Formula; Space group; Theory; Remark; Formation energy [eV per atom]
LaVNO; P4/mmm; WC; doubtful: it includes the strain energy of another functional's geometry; -1.51
Au9Li; Pmmm; DFT-PBEsol; -; -0.11
Cu2Ga2S3Te; C2; MACE-MPA-0 (machine-learned potential); -; -0.47
Mo4AlSn; I422; r2SCAN+SOC; -; 0.30
CsPbGeO3F; P-6m2; WC; -; -1.53
Na6CrS4; P63mc; DFT-PBEsol; -; -0.91
CaCo2Pb2; I4/mmm; DFT (r2SCAN); -; 0.19
HfZr2Pt2NiAl3; Ima2; DFT (r2SCAN); -; -0.99
Mg3Zn4Te7; Cm; BEEF-vdW; doubtful: it includes the strain energy of another functional's geometry; -0.64
CdSnO2; I-42d; DFT-PBEsol; -; -0.99
Zr2PdNi3In2; P-4m2; hybrid DFT (HSE06); -; -0.56
AlB2N2Sb; P3m1; PET-MAD-S 1.6 (machine-learned potential); -; -0.05
Hf4Co; Ibam; MACE-MPA-0 (machine-learned potential); -; -0.12
In3AlGa2P3Sb3; P31m; LAK; doubtful: it includes the strain energy of another functional's geometry; -0.36
Sr3Pb2O7; Cmcm; DFT-PBEsol; -; -1.98
Hf7Ru; I4/mmm; DFT (LDA); -; -0.04
Ba3CaS4; P4/mmm; RPA@r2SCAN; -; -2.45
MgSn4S2Te3; I4/mmm; r2SCAN+SOC; doubtful: it includes the strain energy of another functional's geometry; -0.40
In2TeS4; C2/m; r2SCAN+D4; -; -0.52
Pb2Mg2SSe3; P3m1; DFT (r2SCAN); -; -0.95
LaCo2Ge2; I4/mmm; MS0; doubtful: it includes the strain energy of another functional's geometry; -0.63
LaNi4Ga2Al; R-3m; SevenNet-0 (machine-learned potential); -; -0.50
TaWMoS6; Cm; BEEF-vdW; doubtful: it includes the strain energy of another functional's geometry; -0.93
LuAgP2; P4/nmm; DFT-PBEsol; -; -0.73
SrBiF5; Immm; TPSS; doubtful: it includes the strain energy of another functional's geometry; -3.02
FeCuS3; R-3; DFT (r2SCAN); doubtful: it includes the strain energy of another functional's geometry; -0.23
PtCo4Ni; P3m1; MS-PBEl; doubtful: it includes the strain energy of another functional's geometry; 0.00
Sn4TeS7; P3m1; r2SCAN+D3(BJ); -; -0.52
Ga2B5As2Sb5; R3m; DFT-PBEsol; -; 0.35
LiLuCl4; I41/a; hybrid DFT (HSE06); doubtful: it includes the strain energy of another functional's geometry; -2.19
C4H7BrINO2; Cc; DFT-PBEsol; -; -0.41
TiFeBC; P4/nmm; MACE-MPA-0 (machine-learned potential); not the ground state; -0.45